First-principles data

crystal	symmetry	system	method	remark	result	lab value
Ta3Re2Ni2C3	#139	-	DFT (r2SCAN)	-	ρ_calc 15.03 g/cm^3; E_coh 7.46 eV atom⁻¹; density of states at the Fermi level 0.39 per eV per atom	-
CsK2BO3	#59	-	G₀W₀@r²SCAN, before the exciton	-	one-shot GW bandgap before subtracting the exciton binding energy 5.65 eV	-
Ti3Ni3BeSi2	#189	-	DFT (r2SCAN)	-	volume per atom 12.5 A^3/atom	-
KLaBiFeO6	C2/c	transition: Néel	r²SCAN+U fit to orders	-	mean-field Néel temperature T_N from energy mapping 224 K; Curie-Weiss temperature from energy mapping -494 K; magnon band width W_mag (fit to spin configurations) 43 meV	-
LiPt2Zn	#225	-	DFT (r2SCAN)	-	formation energy -0.64 eV atom⁻¹	-
Th3Ni3Sb4	#220	-	r²SCAN+rVV10	-	formation energy -1.01 eV atom⁻¹	-
ZrTiNb	#156	-	DFT (PBE)	-	calculated energy gap 0.00 eV	-
Ho6PtAu	#38	-	DFT (r2SCAN)	4f moments left out; the magnetic order is undecided	maximum magnetic moment on an individual atom 0.18 μB; J_s 0.14 T; spin polarization ratio at the Fermi energy (absolute value) 6 %; energy advantage of parallel spin alignment over the best alternative arrangement 3 meV per magnetic atom	-
SrCaPd2Ge2	#4	-	DFT (r2SCAN)	-	magnetic moment 0.00 μ_B/atom	-
LiBaNbO4	Cc	-	DFT (PBE)	-	magnetic moment 0.00 μ_B/atom	-
CePt5P	#123	-	DFT (r2SCAN)	-	magnetic moment 0.04 μ_B/atom	-
VN	#194	-	DFT (r2SCAN)	-	formation energy -1.31 eV atom⁻¹	VN (Fm-3m): formation enthalpy = -220 kJ/mol, or -1.14 eV/atom
SrCu2Si2	#139	-	DFT (r2SCAN)	-	magnetic moment 0.00 μ_B/atom	-
HfWSiO7	#186	-	DFT (PBE)	-	formation energy -2.73 eV atom⁻¹	-
IrSn2	#225	spin-restricted	DFT (r2SCAN)	-	ρ_calc 11.06 g/cm^3; E_coh 4.85 eV atom⁻¹; density of states at the Fermi level 0.40 per eV per atom	-
Rh2TaSbO8	Imm2	-	DFT (r2SCAN)	-	magnetic moment 0.00 μ_B/atom	-